First-principles data

Calculations on YCoIr₂Ga₄ (R3̄m) with r²SCAN yield a K0 of 133 GPa.